DFT results

Formula & Symmetry & Method & Result \\
\hline
rhombohedral CoNi2AuAl4 & R-3m & r2SCAN meta-GGA & 3d-projected electron count per Co site in the occupied bands 8.0; centroid of the occupied Co 3d PDOS (EF = 0) -2.32 eV; 3d-projected electron count per Ni site in the occupied bands 9.0; centroid of the occupied Ni 3d PDOS (EF = 0) -2.40 eV; 5d-projected electron count per Au site in the occupied bands 9.5; centroid of the occupied Au 5d PDOS (EF = 0) -6.64 eV \\
tetragonal SrYRh2 & P4/mmm & r2SCAN meta-GGA & 4d-projected electron count per Y site in the occupied bands 2.0; centroid of the occupied Y 4d PDOS (EF = 0) -2.25 eV; 4d-projected electron count per Rh site in the occupied bands 8.7; centroid of the occupied Rh 4d PDOS (EF = 0) -1.82 eV \\
AgAu5Sn & C2/c & r2SCAN meta-GGA & 5p-projected electron count per Sn site in the occupied bands 2.9; centroid of the occupied Sn 5p PDOS (EF = 0) -4.24 eV \\
tetragonal MgMn2AuN & P4/mmm & r2SCAN meta-GGA & 3d-projected electron count per Mn site in the occupied bands 5.5; centroid of the occupied Mn 3d PDOS (EF = 0) -3.53 eV; 5d-projected electron count per Au site in the occupied bands 9.8; centroid of the occupied Au 5d PDOS (EF = 0) -5.22 eV; 2p-projected electron count per N site in the occupied bands 4.6; centroid of the occupied N 2p PDOS (EF = 0) -5.27 eV \\
tetragonal TbIr2Si2 & P4/nmm & r2SCAN meta-GGA & 5d-projected electron count per Tb site in the occupied bands 2.2; centroid of the occupied Tb 5d PDOS (EF = 0) -3.03 eV; 5d-projected electron count per Ir site in the occupied bands 8.1; centroid of the occupied Ir 5d PDOS (EF = 0) -3.50 eV; 3p-projected electron count per Si site in the occupied bands 2.8; centroid of the occupied Si 3p PDOS (EF = 0) -4.32 eV \\
orthorhombic La2PtAg3 & Pmm2 & r2SCAN meta-GGA & 4d-projected electron count per Ag site in the occupied bands 9.8; centroid of the occupied Ag 4d PDOS (EF = 0) -5.10 eV \\
orthorhombic Ba2Pt2Cu & Immm & r2SCAN meta-GGA & 5p-projected electron count per Ba site in the occupied bands 6.0; centroid of the occupied Ba 5p PDOS (EF = 0) -13.93 eV; 5d-projected electron count per Pt site in the occupied bands 9.4; centroid of the occupied Pt 5d PDOS (EF = 0) -2.96 eV; 3d-projected electron count per Cu site in the occupied bands 9.8; centroid of the occupied Cu 3d PDOS (EF = 0) -2.63 eV \\
tetragonal Fe4Zn3 & I4/mmm & r2SCAN meta-GGA & 3d-projected electron count per Fe site in the occupied bands 6.8; centroid of the occupied Fe 3d PDOS (EF = 0) -2.53 eV; 3d-projected electron count per Zn site in the occupied bands 10; centroid of the occupied Zn 3d PDOS (EF = 0) -7.56 eV \\